DFT results

Task: estimate the HSE06 on r2SCAN geometries result for substitutional B on the Ga site at a pure-screw threading dislocation (b = c) in gallium(III) nitride in #186 (Burgers vector [0001], line along [0001], lowest core structure found, one defect per 10.4 Å of line) (remark: the same calculation in r2SCAN missed its lab check in Si; the core shifts or is rebuilt, so it depends on the defects' spacing).
Answer: dislocation binding energy with the Fermi level at the middle of the band gap, positive if attractive, defect charge 0 in the bulk and +2 at the dislocation core 2.58 eV and defect–dislocation binding energy for q = 0, positive for attraction 2.11 eV

Task: estimate the r2SCAN result for zinc interstitial at the Ga-core Lomer edge dislocation in gallium(III) arsenide in #216 (Burgers vector 1/2⟨110⟩, line along ⟨110⟩, glide plane (001), core structure: 5/7 ring, one defect per 16.0 Å of line) (remark: this method missed its lab check in Si; may be much too strong, as the cell's other dislocations add to the shear; includes the potential of a charged line, which depends on the cell; the crystal between the cell's cores is strongly sheared).
Answer: defect–dislocation binding energy for q = +1, positive for attraction 1.58 eV

Q: What does HSE06 on r2SCAN geometries give for interstitial Mg at the threading mixed (a+c) dislocation in AlN in P63mc (Burgers vector 1/3⟨11-23⟩, line along [0001], glide plane (1-100), lowest core structure found, one defect per 10.0 Å of line) (remark: the same calculation in r2SCAN missed its lab check in Si; the core shifts or is rebuilt, so it depends on the defects' spacing; may not be converged with the cell's size)?
A: The dislocation binding energy for a Fermi level 1.35 eV above the valence band maximum, positive if attractive is 3.60 eV and the dislocation binding energy for a Fermi level 4.15 eV above the valence band maximum, positive if attractive is 9.12 eV.

Q: What does r2SCAN give for interstitial helium at the 90° Shockley partial with an carbon core in silicon carbide in #216 (Burgers vector 1/6⟨112⟩, line along ⟨110⟩, glide plane (111), core structure: glide set, with the double-period reconstruction, one defect per 12.3 Å of line) (remark: this method missed its lab check in Si)?
A: The dislocation binding energy for a Fermi level 0.52 eV above the valence band maximum, positive if attractive is 1.19 eV and the dislocation binding energy for a Fermi level 1.72 eV above the valence band maximum, positive if attractive is 1.19 eV.

Q: What does RPBE on PBEsol geometries give for Rh on Nb's site at the 1/2⟨111⟩ edge dislocation in Nb in Im-3m (Burgers vector 1/2⟨111⟩, line along ⟨112⟩, glide plane (110), one defect per 8.0 Å of line) (remark: the same calculation in r2SCAN missed its lab check in other metals)?
A: The defect–dislocation binding energy, positive for attraction is 0.18 eV.

Task: estimate the HSE06 on r2SCAN geometries result for Mn on Si's site at the 90° Shockley partial in Si in Fd-3m (Burgers vector 1/6⟨112⟩, line along ⟨110⟩, glide plane (111), core structure: glide set, with the double-period reconstruction, one defect per 15.4 Å of line) (remark: the same calculation in r2SCAN missed its lab check).
Answer: dislocation binding energy for a Fermi level 0.09 eV above the valence band maximum, positive if attractive 0.90 eV and dislocation binding energy for a Fermi level 0.97 eV above the valence band maximum, positive if attractive 1.25 eV

Task: estimate the HSE06 on r2SCAN geometries result for iron on the aluminum sublattice at the Al-core 30° Shockley partial dislocation in aluminum arsenide in #216 (Burgers vector 1/6⟨112⟩, line along ⟨110⟩, glide plane (111), core structure: glide set, with its core atoms paired along the line, one defect per 16.1 Å of line) (remark: the same calculation in r2SCAN missed its lab check in Si; includes the potential of a charged line, which depends on the cell).
Answer: dislocation binding energy with the Fermi level at the middle of the band gap, positive if attractive, defect charge -1 in the bulk and +1 at the dislocation core 0.56 eV and defect–dislocation binding energy for q = -1, positive for attraction 0.12 eV

Q: What does r2SCAN on PBEsol geometries give for indium replacing tantalum at the pure edge (1/2)⟨111⟩ dislocation in tantalum metal in #229 (Burgers vector 1/2⟨111⟩, line along ⟨112⟩, glide plane (110), one defect per 8.0 Å of line) (remark: this method missed its lab check)?
A: The defect–dislocation binding energy, positive for attraction is 0.13 eV.

Task: estimate the HSE06 on r2SCAN geometries result for interstitial fluorine at the 30° Shockley partial with an gallium core in gallium antimonide in #216 (Burgers vector 1/6⟨112⟩, line along ⟨110⟩, glide plane (111), core structure: glide set, with its core atoms paired along the line, one defect per 17.3 Å of line) (remark: the same calculation in r2SCAN missed its lab check in Si; includes the potential of a charged line, which depends on the cell; an electronic state is unsure).
Answer: dislocation binding energy for a Fermi level 0.1 eV above the valence band maximum, positive if attractive 1.88 eV and dislocation binding energy for a Fermi level 0.69 eV above the valence band maximum, positive if attractive 0.78 eV

Task: estimate the dielectric-dependent r2SCAN hybrid on r2SCAN geometries result for Mn_B at the P core of the 30° Shockley partial dislocation in boron phosphide in #216 (Burgers vector 1/6⟨112⟩, line along ⟨110⟩, glide plane (111), core structure: glide set, with its core atoms paired along the line, one defect per 12.8 Å of line) (remark: the same calculation in r2SCAN missed its lab check in Si).
Answer: dislocation binding energy with the Fermi level at the middle of the band gap, positive if attractive, defect charge -1 in the bulk and 0 at the dislocation core 1.85 eV

Task: estimate the r2SCAN result for zinc on the aluminum sublattice at the Al-core 30° Shockley partial dislocation in aluminium phosphide in #216 (Burgers vector 1/6⟨112⟩, line along ⟨110⟩, glide plane (111), core structure: glide set, with its core atoms paired along the line, one defect per 15.5 Å of line) (remark: this method missed its lab check in Si; includes the potential of a charged line, which depends on the cell).
Answer: dislocation binding energy for a Fermi level 1.04 eV above the valence band maximum, positive if attractive 1.13 eV and dislocation binding energy for a Fermi level 1.85 eV above the valence band maximum, positive if attractive -0.04 eV

Q: What does r2SCAN give for N_As at the B core of the 90° Shockley partial dislocation in boron arsenide in #216 (Burgers vector 1/6⟨112⟩, line along ⟨110⟩, glide plane (111), core structure: glide set, with the double-period reconstruction, one defect per 13.5 Å of line) (remark: this method missed its lab check in Si; the clean dislocation would itself be charged)?
A: The defect–dislocation binding energy for q = 0, positive for attraction is 0.99 eV.

Task: estimate the HSE06 on r2SCAN geometries result for zinc interstitial at the Ga-core Lomer edge dislocation in gallium(III) phosphide in #216 (Burgers vector 1/2⟨110⟩, line along ⟨110⟩, glide plane (001), core structure: 5/7 ring, one defect per 15.4 Å of line) (remark: the same calculation in r2SCAN missed its lab check in Si; may be much too strong, as the cell's other dislocations add to the shear; the crystal between the cell's cores is strongly sheared).
Answer: dislocation binding energy for a Fermi level 0.5 eV above the valence band maximum, positive if attractive 1.77 eV and dislocation binding energy for a Fermi level 1.59 eV above the valence band maximum, positive if attractive 2.17 eV

Q: What does r2SCAN give for substitutional Al on the C site at the 90° Shockley partial dislocation in carbon in #227 (Burgers vector 1/6⟨112⟩, line along ⟨110⟩, glide plane (111), core structure: glide set, with the double-period reconstruction, one defect per 10.1 Å of line) (remark: this method missed its lab check in Si)?
A: The defect–dislocation binding energy for q = -1, positive for attraction is 3.46 eV and the defect–dislocation binding energy for q = 0, positive for attraction is 3.53 eV.

Task: estimate the dielectric-dependent r2SCAN hybrid on r2SCAN geometries result for interstitial silver at the 30° Shockley partial with an sulfur core in zinc sulphide in #216 (Burgers vector 1/6⟨112⟩, line along ⟨110⟩, glide plane (111), core structure: glide set, unreconstructed, one defect per 15.2 Å of line) (remark: the same calculation in r2SCAN missed its lab check in Si; includes the potential of a charged line, which depends on the cell).
Answer: defect–dislocation binding energy for q = +1, positive for attraction 2.22 eV

Q: What does r2SCAN give for undissociated screw dislocation with interstitial Pd at its core, in germanium in #227 (Burgers vector 1/2⟨110⟩, line along ⟨110⟩, core structure: glide set, reconstructed with a double period, one defect per 16.1 Å of line) (remark: this method missed its lab check in Si; the clean dislocation would itself be charged)?
A: The defect–dislocation binding energy for q = 0, positive for attraction is 1.19 eV.

Task: estimate the HSE06 on r2SCAN geometries result for Mn on In's site at the In core of the 90° Shockley partial in InP in F-43m (Burgers vector 1/6⟨112⟩, line along ⟨110⟩, glide plane (111), core structure: glide set, with the double-period reconstruction, one defect per 16.7 Å of line) (remark: the same calculation in r2SCAN missed its lab check in Si).
Answer: defect–dislocation binding energy for q = 0, positive for attraction 0.83 eV